Simulation summary

| formula | symmetry | functional | remark | result |
|---|---|---|---|---|
| Zn8FeGa3O9N3(010) surface | P1, no. 1 | RPBE | on the FeGaON side of (010), O next to Ga, H to N | barrier to splitting adsorbed H2O in RPBE 0.09 eV; transition-state energy for splitting H2O in RPBE -0.46 eV; energy of H2O's fragments side by side in RPBE -1.00 eV |
| HfTi12(0001) surface | P63/m, no. 176 | RPBE | on (0001), next to Hf | barrier to splitting adsorbed H2O in RPBE 0.33 eV; transition-state energy for splitting H2O in RPBE -0.35 eV |